zinc blende GaAs, V_As center, charge 0, spin 1/2, about Cs symmetry, nucleus: As with 4 Ga at 2.45 to 2.49 Å, 2.49 Å from the atom with the most spin by r²SCAN on HSE06 geometries (remark: this charge is never the stable one) -> ⁷⁵As nuclear quadrupole coupling constant 23.1 MHz, net spin within the atom's Voronoi cell 0.050 electrons